Simulation summary

| Compound | Space group | Case | Method | Remark | E_surf [J/m2] |
|---|---|---|---|---|---|
| AgAuPdSn | F-43m, no. 216 | (110) slab, 18.4 Å thick | GGA-PBEsol | doubtful: the cells may differ in a second way, such as a distortion that only some of them made, so their differences needn't come from the stated change | 0.83 |
| Ge3Sc | Cmcm, no. 63 | (001) slab, 5.7 Å thick | r2SCAN+SOC | doubtful: it includes the strain energy of another functional's geometry | 1.14 |